Computed values

compound	space group	case	theory	remark	result	experimental value
(-111) face of bare monoclinic HfO2	-	ordered monolayer of the phosphonic acid C10H6F17O3P (R-PO(OH)2 → RPO3H* + H*, R = 1H,1H,2H,2H-perfluorodecyl, H* on a surface anion), 3.44 molecules/nm², 3 per cell	rev-vdW-DF2	this kind of calculation missed its lab check; such tilts were far too large	mean chain tilt from the substrate normal 30 °	-
diamond cubic silicon	-	zirconium interstitial, charge +2, spin 1, about C3v symmetry, nucleus: Si with 4 Si at 2.35 to 2.36 Å, 4.54 Å from the atom with the most spin, mean of 6 alike	PBEsol on HSE06 geometries	-	N↑ − N↓ in the atom's Voronoi cell 0.009 electrons	-
TiI2 on N/Ti-terminated TiN(100)	-	-	RPBE//rev-vdW-DF2	the same calculation in rev-vdW-DF2 missed its lab check	energy of formation from Ti(s), HI(g) and H2(g) -2.64 eV	-
Ru(tmm)(CO)3 adsorbed on Ru(0001) precovered with 3.8 NH per nm²	-	1.59 nm² cell, tmm: trimethylenemethane	rev-vdW-DF2	an adsorbed state may be short-lived	net QTAIM charge on the adsorbate -1.21 e; change in work function due to adsorption 0.01 eV; highest adsorbate normal-mode frequency (harmonic approximation) 3103 cm-1	-
amorphous In-Ga-O with In:Ga = 3:1	-	O atom (of a hydroxyl; neighbours In at 2.17 Å (which has 6 O), Ga at 2.17 Å (6 O), In at 2.34 Å (5 O); H at 0.979 Å; 0.98 Å from the defect) at an O vacancy holding two H (charge +2; as one H on metal and a hydroxyl; the missing O was bonded to 3 In; nearest metals In at 1.8 Å, In at 2.2 Å, In at 2.3 Å, In at 3.7 Å and In at 3.7 Å)	HSE06 ΔSCF on r²SCAN geometries	a learned potential made the glass; without the cell's charged background, about 0.2 eV higher per unit of positive charge	core-electron binding energy shift ΔCEBE of O 1s from the O mean in the defect-free film 1.49 eV	-
gas-phase reaction Zr(NHMe)(OMe)3 → ZrH(OMe)3 + HN=CH2	-	-	ωB97M(2)//PBE0-D3(BJ)	not checked against measurements; the saddle lies below the separated products	HTS − H_reactants at 298 K, single step 172.0 kJ mol⁻¹	-
SiF2I(ads) → SiFI(ads) + F(ads) on NiSi(111) with mixed Ni/Si termination	-	-	harmonic transition-state theory on RPBE//rev-vdW-DF2	-	log10 kf(200 °C) in s⁻¹ 3.6; log10 kf(300 °C) in s⁻¹ 5.1; log10 kf(400 °C) in s⁻¹ 6.2	-
gaseous Fe(CO)4(NH3)	-	name: amminetetracarbonyliron	ωB97M-V//ωB97X-D3(BJ)	not checked against measurements; far from the other functionals; the double hybrid and the other functionals disagree	adiabatic ionization energy 6.40 eV	-
Pd2Si	P-62m	interstitial H, another low site, H next to 3 Pd and 1 Si, 1.66 Å from the nearest ideal Pd site	DFT (r2SCAN)	-	energy quantum of the softest of the three localised hydrogen vibrations with the host held fixed 37 meV; second-lowest of the three local vibrational mode energies of H (host atoms fixed) 109 meV; highest vibrational mode energy ħω of H (host atoms fixed) 121 meV	-
fcc Rh Σ11 (113)[1-10] symmetric tilt GB with B at the boundary	-	interstitial segregant, 8.35 atoms/nm² of boundary	PBEsol + Landauer transport	the same calculation in r2SCAN missed its lab check on pure metals' clean boundaries; may not be converged	excess specific resistance relative to the clean boundary 0.153 fΩ m²; RA product 0.354 fΩ m²; mean electron reflectance 45.4 %; area-normalised Landauer conductance, G/A 1.282 ×10¹⁵ S/m²	-
bare Cu(111)	-	benzotriazole adsorbed, 0.88 nm² cell	r²SCAN+rVV10	-	shortest N–Cu distance between the molecule and the surface (N in the molecule, Cu in the surface) 2.09 Å; adsorbate net charge from Bader analysis -0.05 e	-
the reaction N(CH3)2* + CH3OH* → HN(CH3)2* + CH3O* on W(110)	-	-	harmonic transition-state theory on RPBE//rev-vdW-DF2	-	log10(kf/s⁻¹) at 200 °C, per site at unit coverages 8.4; log10(kf/s⁻¹) at 300 °C, per site at unit coverages 9.1; log10(kf/s⁻¹) at 400 °C, per site at unit coverages 9.7; base-10 logarithm of the per-site reverse rate constant in s⁻¹ at 300 °C and unit coverages 3.9	-
a-Si3N4 with an areal density of 4.3 per nm² for NH2 and 4.3 per nm² for NH	-	reaction N-H* + HfCp(NMe2)3 → N-Hf(C5H5)(NMe2)2* + HNMe2 (HfCp(NMe2)3 = (cyclopentadienyl)tris(dimethylamido)hafnium) at a full inhibitor layer of acetic acid (bound by AcOH + NH2* → C2H3O2* + NH3; 4.3 per nm²), 1.16 nm² surface unit cell	rev-vdW-DF2//r²SCAN+rVV10	not checked against measurements; a spectator ligand has slipped on or left its metal; its edge-sharing tetrahedra may be unusually reactive; one patch of a glass that a learned potential made; the slab has a lower form	reaction energy before product desorption, relative to the separated reactants 1.56 eV	-
hexagonal gallium(III) nitride	-	rhodium dopant on a gallium site, spin magnetic moments of 0 and 1 μB in charge states +2 and +1, respectively	DD-r²SCAN + one-dimensional multiphonon theory with HSE06 coupling	such values missed their lab check badly, and real capture can be far faster	σp (direct multiphonon, 300 K, q = +1) 9e-18 cm²	-
hafnium	P6_3/mmc	I2 stacking fault on (0001), εxx = εyy = +2%, with x and y in the plane	LDA on r²SCAN geometries	not checked against measurements	fault energy per unit area 358 mJ/m²	-
RuAl (110) surface, bare before adsorption, with 8.0 × 10¹⁴ O atoms/cm² adsorbed	-	surface unit cell of 1.00 nm²	r²SCAN+rVV10	a rebuilt layer, which a real surface needn't reach; r2SCAN+rVV10's magnetism here may be an artefact	back bonds broken per computational cell 28	-
free pair of neutral potassium and xenon atoms	-	lowest state found, referenced to the free atoms	scalar-relativistic CCSD(T)	not checked against measurements	interaction potential at an internuclear distance of 2.6 Å 1.414 eV; interaction potential at an internuclear distance of 2.8 Å 0.753 eV; interaction potential at an internuclear distance of 3 Å 0.407 eV; interaction potential at an internuclear distance of 3.25 Å 0.198 eV; interaction potential at an internuclear distance of 3.5 Å 0.103 eV; interaction potential at an internuclear distance of 3.75 Å 0.056 eV	-
amorphous In-Ga-O with In:Ga = 1:1	-	O atom (bonded to 3 In; to 3 In and 1 Ga without the defect; 2.95 Å from the defect) at an O vacancy holding one H (charge -1; as H on metal; the missing O was bonded to 3 In; nearest metals In at 1.6 Å, In at 2.1 Å, Ga at 3.1 Å, In at 3.5 Å and In at 3.6 Å)	DFT (r2SCAN)	such values missed their lab check; a learned potential made the glass; it may ionize in a larger cell; metals trap two of the electrons, and in HSE06 such forms are almost never as stable as charge +1	¹⁷O quadrupole coupling C_Q (eQV_zz/h) 4.61 MHz; ηQ 0.37	-
gas-phase dissociation HiPr-amd → CH3CHNC(CH3)NHCH(CH3)2 + CH3	-	parent molecule: N,N'-diisopropylacetamidine	PBE0-D3(BJ)//ωB97X-D3(BJ)	not checked against measurements	BDE at 0 K 2.99 eV	-
low-cristobalite SiO2(101) with 4.9 single silanol groups per square nanometre	-	reaction O-Mg(C5H5)* + H2O → O-Mg(OH)* + CpH (co-reactant's ligand exchange; following O-H* + MgCp2 → O-Mg(C5H5)* + CpH; the grafted Mg is bonded to one O and one OH of the surface), surface cell area 1.63 nm²	transition-state theory on r²SCAN+rVV10	this method missed its lab check on barriers; the products lie above the transition state	log10[k(100 °C)/s⁻¹], starting from the adsorbed state 5.3; log10[k(200 °C)/s⁻¹], starting from the adsorbed state 6.9; log10[k(300 °C)/s⁻¹], starting from the adsorbed state 7.9; log10[k(400 °C)/s⁻¹], starting from the adsorbed state 8.7	-
InGaZnO4	P2/m	vacancy of In next to a vacancy of O, with its cations ordered, on the In site with 6 O neighbours at a mean 2.19 Å and the O site with 3 In + 1 Zn neighbours at a mean 2.12 Å, net spin 1 μB at charge 0 and 0 μB at charge -1	DD-r²SCAN	such barriers missed their lab check, and real ones can be far lower	classical electron capture barrier at charge 0 from the configuration coordinate diagram 0.19 eV; Marcus barrier height for electron trapping at the defect with charge 0 0.23 eV; Marcus barrier height for hole trapping at the defect with charge -1 0.06 eV	-
reaction WCl2Br(g) → WCl2(g) + Br(g)	-	-	r²SCAN-D4//ωB97X-D3(BJ)	not checked against measurements; a ground state's spin is unsure	BDE at 0 K 3.91 eV	-
WC	P-6m2	-	DFT (r2SCAN)	-	bulk modulus 404 GPa	bulk modulus 384 GPa (WC-type (Bh), given as compressive modulus)
substitutional W at a site 4.6 Å below the Nb(110) surface	-	-	r²SCAN+rVV10 on rescaled rev-vdW-DF2 geometries	the same calculation in rev-vdW-DF2 missed its lab check on pure metals	substitution energy E_sub (W on the Nb site, elemental solid reference states) -0.10 eV	-
gas-phase dissociation SiEt(OMe)2 → SiEt(OMe) + OCH3	-	-	CCSD(T)//ωB97X-D3(BJ)	not checked against measurements	BDE at 0 K 3.37 eV	-
the gas-phase silylation SiH2Cl2 + Si2Cl6 → SiHCl2SiCl3 + SiHCl3	-	-	transition-state theory with Eckart tunneling on PW6B95-D3(BJ)//ωB97X-D3(BJ)	not checked against measurements	log₁₀ of the second-order rate constant (cm³ molecule⁻¹ s⁻¹) in the infinite-pressure limit at 100 °C -50.9; log₁₀ of the second-order rate constant (cm³ molecule⁻¹ s⁻¹) in the infinite-pressure limit at 200 °C -43.4; log₁₀ of the second-order rate constant (cm³ molecule⁻¹ s⁻¹) in the infinite-pressure limit at 300 °C -38.4; log₁₀ of the second-order rate constant (cm³ molecule⁻¹ s⁻¹) in the infinite-pressure limit at 400 °C -34.9	-
aqueous [MoO(NH2OH)(OH)3]	-	square pyramidal, doublet, ligand bound by 1 O on N, protonated at amine N; ligand, in any protonation state: hydroxylamine	ωB97M-V/SMD//B3LYP-D4 with 12 explicit outer waters	-	total intrinsic atomic orbital (IAO) charge on the outer waters -0.02 e	-
pristine Ir(111)	-	Si atom (bonded to N and 3 C) of intact adsorbed SiMe3(NMe2), coverage 0.98 × 10¹⁴ cm⁻²	RPBE ΔSCF on r²SCAN+rVV10 geometries	not checked against measurements	core-level Si 2p3/2 binding-energy shift (relative to Si bonded to N and 3 C in gaseous SiMe3(NMe2), after adding the adsorbate-free surface's work function) 0.35 eV	-
Mo(110)/w-Al0.67Sc0.33N(0001)/Mo(110) capacitor in short circuit	-	8 cation planes thick, ordered alloy with zigzag chains of the rarer cation, bcc Mo strained to fit the film, abrupt single-domain model, with 1 N added for each outermost cation at its top interface	LDA on r²SCAN+rVV10 geometries	not checked against measurements; an electrode reconstructed	Δ[(φn,top + φn,bottom)/2] between polarization states (up − down) -0.09 eV; energy difference between polarization states (up minus down) -1.80 J/m^2	-
gas-phase reaction BiMe → Bi + Me	-	-	a collision-limit estimate on CCSD(T)//PBE0-D3(BJ)	not checked against measurements	upper bound on log10(k∞/s⁻¹) at 200 °C -2.1; upper bound on log10(k∞/s⁻¹) at 300 °C 1.0; upper bound on log10(k∞/s⁻¹) at 400 °C 3.2	-
amorphous Al2O3 with 7.2 OH per nm²	-	reaction OH* + nPrCOOH → C4H7O2* + H2O (nPrCOOH = butanoic acid), 1.11 nm² cell	rev-vdW-DF2//r²SCAN+rVV10	not checked against measurements; one patch of a glass that a learned potential made; other bonds change too; the slab has a lower form	net reaction energy with reactants and products at infinite separation -0.66 eV; energy of desorption of the volatile product 0.33 eV	-
amorphous MoO3 with an OH density of 4.1 nm⁻², as a model of native Mo oxide	-	reaction OH* + BuPO3H2 → O2P(OH)Bu* + H2O (BuPO3H2 = butylphosphonic acid), cell footprint 1.46 nm², gas pressure set to 10 Pa	transition-state theory on r²SCAN+rVV10	not checked against measurements; one patch of a glass that a learned potential made; the path is probably at a poor site	Arrhenius activation energy of the gaseous product's desorption step, 250 °C 1.15 eV; log10 of the product desorption prefactor in s⁻¹ (250 °C) 17.1; base-10 logarithm of the product desorption rate constant in s⁻¹ at 250 °C 6.0	-